Calculated properties

When an N atom (bonded to 2 C and Hf) of adsorbed HfCp(NMe2)3 (with a ligand detached from its metal) on bare AlN(10-10) surface (at a coverage of 0.59/nm²) is calculated with r2SCAN ΔSCF on r2SCAN+rVV10 geometries (remark: its lab check passed, but had no case like this; partly dissociated, with a bond stretched by over 18%; at best metastable, as a reacted form is lower), the EB(N 1s) − EB(substrate N 1s) is 1.96 eV, the N 1s XPS shift due to initial-state effects, measured from the substrate's own peak is 1.55 eV and the final-state (screening) contribution to the N 1s binding energy shift from the substrate line is 0.41 eV.